Q: What does DFT-LDA give for HfSeH2 (space group R3m, no. 160)?
A: The shear modulus (VRH average) is 81.72 GPa, the E_Hill is 201.2 GPa, the C11 is 258.5 GPa, the C12 is 73.75 GPa and the C13 is 43.58 GPa.

Q: What does HSE give for InWO4 (space group Cmmm, no. 65)?
A: The shear modulus (VRH average) is 91.13 GPa, the E_Hill is 240.2 GPa, the Poisson's ratio νH in the Hill approximation is 0.318, the aggregate compressional wave velocity VP is 6.373 km s⁻¹, the S-wave velocity of the polycrystalline material is 3.293 km s⁻¹ and the θD^el is 480.2 K.

Task: estimate the PET-MAD-S 1.6 (machine-learned potential) result for AlGa5P3N3 (space group P3m1, no. 156).
Answer: shear modulus (VRH average) 66.61 GPa, E_Hill 167.8 GPa, C11 204.0 GPa, C12 62.32 GPa, C13 64.65 GPa and C33 262.0 GPa

Task: estimate the PET-OMat-S (machine-learned potential) result for Zr2Co2BiSb (space group P-4m2) (1 + 1 superlattice).
Answer: shear modulus (VRH average) 73.90 GPa, E_Hill 182.8 GPa, Poisson's ratio νH in the Hill approximation 0.237, aggregate compressional wave velocity VP 4.891 km s⁻¹, S-wave velocity of the polycrystalline material 2.873 km s⁻¹ and θD^el 352.2 K

Task: estimate the Stillinger-Weber (force field) result for ZnCd3SeTe3 (space group R3m, no. 160).
Answer: shear modulus (VRH average) 23.21 GPa, E_Hill 60.13 GPa, C11 82.37 GPa, C12 33.67 GPa, C13 30.79 GPa and C33 85.79 GPa

Task: estimate the SevenNet-l3i5 (machine-learned potential) result for Cs6OTe2 (space group Fm-3m, no. 225).
Answer: shear modulus (VRH average) 6.37 GPa, E_Hill 16.54 GPa, C11 21.88 GPa, C12 9.58 GPa, C44 6.51 GPa and Poisson's ratio νH in the Hill approximation 0.299

Task: estimate the GGA-PBEsol result for RbCsHCl (space group R3m, no. 160).
Answer: shear modulus (VRH average) 7.07 GPa, E_Hill 17.78 GPa, C11 19.77 GPa, C12 7.15 GPa and C13 8.87 GPa

Q: What does PET-MAD-S 1.6+D3(BJ) (machine-learned potential) give for AuAgRb2S2 (space group P-6m2, no. 187)?
A: The shear modulus (VRH average) is 20.24 GPa, the E_Hill is 51.93 GPa, the C11 is 85.75 GPa, the C12 is 43.22 GPa, the C13 is 19.65 GPa and the C33 is 47.97 GPa.

Task: estimate the PET-MAD-S 1.6 (machine-learned potential) result for ZnCd2F6 (space group P-3m1, no. 164).
Answer: shear modulus (VRH average) 26.89 GPa, E_Hill 74.93 GPa, C11 137.1 GPa, C12 97.95 GPa, C13 101.0 GPa and C33 201.6 GPa

Q: What does GGA-PBEsol give for NbLu2KO6 (space group C2/m, no. 12)?
A: The shear modulus (VRH average) is 45.63 GPa, the E_Hill is 121.4 GPa, the Poisson's ratio νH in the Hill approximation is 0.330, the aggregate compressional wave velocity VP is 4.980 km s⁻¹ and the S-wave velocity of the polycrystalline material is 2.509 km s⁻¹.

Task: estimate the PET-OMAD-S (machine-learned potential) result for VTi2C2Si (space group P63mc, no. 186).
Answer: shear modulus (VRH average) 133.3 GPa, E_Hill 325.1 GPa, C11 333.8 GPa, C12 106.6 GPa, C13 128.7 GPa and C33 341.7 GPa

Q: What does PET-OMAD-S (machine-learned potential) give for SnSi5 (space group Imm2, no. 44)?
A: The shear modulus (VRH average) is 39.59 GPa, the E_Hill is 101.2 GPa, the Poisson's ratio νH in the Hill approximation is 0.278, the calculated Vickers hardness (empirical relation) is 5.979 GPa, the aggregate compressional wave velocity VP is 6.287 km s⁻¹ and the S-wave velocity of the polycrystalline material is 3.487 km s⁻¹.